Calculations on V$_{2}$NiSe$_{4}$ in P-3m1 with r2SCAN+rVV10 yield a maximum atomic magnetic moment μ$_{max}$ of 1.27 Bohr magnetons, a spontaneous magnetization of 0.00 T, a Fermi-level spin polarization magnitude of 0.00 % and an energy of the lowest non-ferromagnetic order relative to the ferromagnetic state of -35 meV per magnetic atom.